DFT results

compound & space group & system & theory & result \\
\hline
trigonal Cd2 Se1 Te2 Zn1 & No. 156 & (11$\bar{2}$0) face, 4.4 Å slab & WC & E$_{vac}$ − E$_{CBM}$ 3.17 eV \\
trigonal In1 Li1 Te2 & No. 156 & (11$\bar{2}$0) face, 11.3 Å slab & PET-OMat-S (machine-learned potential) & surface energy 0.19 J/m2 \\